Simulation summary

compound	space group	case	theory	remark	result	measured
NbPt<sub>2</sub>Se<sub>6</sub>	C2/m, #12	-	rev-vdW-DF2	-	density of states within about 0.2 eV of the Fermi level 0.574 states/eV per atom	-
Lu4PdPtN4	Cmmm	-	r2SCAN+rVV10	-	density of states within about 0.2 eV of the Fermi level 0.074 states/eV per atom	-
LuAlC	Cmcm, #63	-	r2SCAN+SOC	-	density of states within about 0.2 eV of the Fermi level 0.110 states/eV per atom	-
SrNiCuSi	P63mc	-	r2SCAN+rVV10	-	density of states within about 0.2 eV of the Fermi level 0.409 states/eV per atom	-
Zr<sub>6</sub>CuBi<sub>2</sub>	P-62m, #189	-	r2SCAN-L	-	density of states within about 0.2 eV of the Fermi level 0.805 states/eV per atom	-
HfNi4Hg	F-43m	-	HISS+SOC	-	density of states within about 0.2 eV of the Fermi level 0.421 states/eV per atom	-
Y2CuO4	I4/mmm	-	DFT-PBEsol	-	density of states within about 0.2 eV of the Fermi level 0.097 states/eV per atom	-
NbAu5	Cmmm	+1% biaxial strain in the (001) plane	r2SCAN+SOC	-	density of states within about 0.2 eV of the Fermi level 0.771 states/eV per atom; energy relative to the unstrained cell 0.779 meV/atom; mean in-plane stress, positive in tension 0.808 GPa	-
AuAl	P2<sub>1</sub>/m, #11	-	mBEEF	-	density of states within about 0.2 eV of the Fermi level 0.225 states/eV per atom	-
ZrTiVN3	P3m1	+2.4% biaxial strain in the (0001) plane, other dimensions held	DFT-PBEsol	-	density of states within about 0.2 eV of the Fermi level 0.553 states/eV per atom; energy relative to the unstrained cell 21.52 meV/atom; mean in-plane stress, positive in tension 14.04 GPa	-
TaTi	P4/nmm, #129	ε<sub>biax</sub> = -1.5% in the (100) plane	DFT-r2SCAN	-	density of states within about 0.2 eV of the Fermi level 1.762 states/eV per atom; mean Fermi velocity 3.382 10⁵ m/s; energy relative to the unstrained cell 4.431 meV/atom; mean in-plane stress, positive in tension -2.428 GPa	-
manganese(III) fluoride	Pm-3m, #221	-	DFT-PBEsol	-	density of states within about 0.2 eV of the Fermi level 0.137 states/eV per atom; spin polarisation near the Fermi level 100 %; shear modulus (Hill average) 49.17 GPa; Young's modulus (Hill average) 129.2 GPa; elastic constant C11 270.4 GPa; elastic constant C12 38.38 GPa	-
ReRuFeAl	F-43m	on the lattice of MnRuFeAl	DFT-PBEsol	-	density of states within about 0.2 eV of the Fermi level 0.940 states/eV per atom; mean Fermi velocity 2.259 10⁵ m/s; spin polarisation near the Fermi level 70.27 %; shear modulus (Hill average) 54.65 GPa; Young's modulus (Hill average) 156.4 GPa; elastic constant C12 373.9 GPa	-
PdO2F	C2221	-	SCAN+rVV10	-	density of states within about 0.2 eV of the Fermi level 0.459 states/eV per atom	-
HfMo5	Cmmm	-	DFT (LDA)	-	density of states within about 0.2 eV of the Fermi level 0.480 states/eV per atom	-
MnFe<sub>2</sub>Al<sub>3</sub>	Cmmm, #65	same cell size and shape as MnFe<sub>2</sub>Ga<sub>3</sub>	DFT-r2SCAN	-	density of states within about 0.2 eV of the Fermi level 0.515 states/eV per atom; spin polarisation near the Fermi level -29.66 %; largest spin moment on one atom 2.836 μB	-
Hf3TiN2	Amm2	-0.5% biaxial strain in the (001) plane	DFT-r2SCAN	-	density of states within about 0.2 eV of the Fermi level 0.411 states/eV per atom; energy relative to the unstrained cell 1.145 meV/atom; mean in-plane stress, positive in tension -2.426 GPa	-
MnAu<sub>2</sub>	I4/mmm, #139	-	WC	-	density of states within about 0.2 eV of the Fermi level 0.316 states/eV per atom; mean Fermi velocity 8.045 10⁵ m/s; spin polarisation near the Fermi level 0.09 %; largest spin moment on one atom 3.744 μB	ordered moment = 3 μB (CaC2 type, for Mn)
TiRu<sub>5</sub>Al<sub>4</sub>	P4/mmm, #123	-	WC	-	density of states within about 0.2 eV of the Fermi level 0.772 states/eV per atom	-
Ca2MgHgP4	I-4m2	-	DFT-PBEsol	-	density of states within about 0.2 eV of the Fermi level 0.195 states/eV per atom	-
V<sub>5</sub>Mo<sub>3</sub>	P4/mmm, #123	uniaxially strained by +2.4% along [001], zero transverse strain	MS-B86bl	-	density of states within about 0.2 eV of the Fermi level 1.122 states/eV per atom	-
Y<sub>3</sub>Zn<sub>2</sub>Ga	P-3m1, #164	ε<sub>biax</sub> = +1.6% in the (0001) plane	rMS-RPBEl	-	density of states within about 0.2 eV of the Fermi level 0.817 states/eV per atom	-
tetragonal dichromium boride	-	uniaxially strained by +2% along [001], zero transverse strain	DFT-r2SCAN	-	density of states within about 0.2 eV of the Fermi level 0.759 states/eV per atom; energy relative to the unstrained cell 5.791 meV/atom; uniaxial stress, positive in tension 9.904 GPa	-
CuNiO2	I4122	+2% biaxial strain in the (100) plane	DFT-HSE06	-	density of states within about 0.2 eV of the Fermi level 0.335 states/eV per atom; energy relative to the unstrained cell 4.846 meV/atom; mean in-plane stress, positive in tension 4.073 GPa	-
UCoGa	P-62m, #189	ε<sub>biax</sub> = +2.4% in the (0001) plane, all other strains zero	DFT-r2SCAN	doubtful	density of states within about 0.2 eV of the Fermi level 0.700 states/eV per atom; spin polarisation near the Fermi level 8.77 %; largest spin moment on one atom 1.933 μB; energy relative to the unstrained cell 13.95 meV/atom; mean in-plane stress, positive in tension 5.340 GPa	-
Pb<sub>2</sub>CdSSe<sub>2</sub>	I4mm, #107	-	DFT-PBEsol	-	density of states within about 0.2 eV of the Fermi level 0.074 states/eV per atom	-
La<sub>2</sub>Ni<sub>2</sub>SnSiAs<sub>2</sub>	P4mm, #99	ε<sub>biax</sub> = +0.5% in the (001) plane	DFT (LDA)	-	density of states within about 0.2 eV of the Fermi level 0.620 states/eV per atom	-
diyttrium carbide electride	R-3m, #166	ε<sub>biax</sub> = -1.5% in the (10-10) plane	BEEF-vdW	-	density of states within about 0.2 eV of the Fermi level 0.901 states/eV per atom; mean Fermi velocity 2.118 10⁵ m/s; energy relative to the unstrained cell 4.378 meV/atom; mean in-plane stress, positive in tension -2.090 GPa	-
NbCr<sub>3</sub>Al<sub>2</sub>C<sub>2</sub>	P3m1, #156	ε<sub>biax</sub> = -2% in the (0001) plane	HISS	doubtful: the average over energy may be far from the value at the Fermi level itself, and can even change the other way	density of states within about 0.2 eV of the Fermi level 0.252 states/eV per atom	-
La2Ir5PtCd	Cm	at 20 GPa	vdW-DF-cx	-	density of states within about 0.2 eV of the Fermi level 0.876 states/eV per atom	-
FeCo	R-3m, #166	-	rMS-RPBEl	-	density of states within about 0.2 eV of the Fermi level 0.825 states/eV per atom; mean Fermi velocity 3.345 10⁵ m/s; spin polarisation near the Fermi level -64.54 %; largest spin moment on one atom 2.680 μB	FeCo (Pm-3m): ordered moment = 2.9 μB (for Fe, ordered alloy, neutron diffraction and magnetometer)
Lu3PBi2	P-3m1	-	DFT-PBEsol	-	density of states within about 0.2 eV of the Fermi level 0.251 states/eV per atom	-